1. rutile GeO2 in P4_2/mnm, substitutional C on the O site (C_O), charge state q = 0: r2SCAN meta-GGA off-center displacement of C 0.04 Å
2. zinc-blende AlAs, substitutional C on the Al site (C_Al), uncharged, spin magnetic moment 1 μB: r2SCAN meta-GGA off-center displacement of C 0.01 Å
3. sapphire (Al2O3), substitutional C on the O site (C_O), q = -2: r2SCAN meta-GGA off-center displacement of C 0.01 Å
4. 3C-GaP, substitutional C on the P site (C_P), q = -1: r2SCAN meta-GGA off-center displacement of C 0.00 Å
5. diamond cubic Si in Fd-3m, C on Si's site, neutral: r2SCAN meta-GGA off-center displacement of C 0.00 Å
6. zinc-blende BP in F-43m, C on B's site, neutral, 1 unpaired electron: r2SCAN meta-GGA off-center displacement of C 0.00 Å
7. rock-salt MgO, substitutional C on the Mg site (C_Mg), q = -2, 2 unpaired spins, C relaxed into an interstitial-vacancy-like geometry: r2SCAN meta-GGA off-center displacement of C 1.50 Å
8. zinc-blende InP in F-43m, substitutional C on the P site (C_P), q = -1: r2SCAN meta-GGA off-center displacement of C 0.00 Å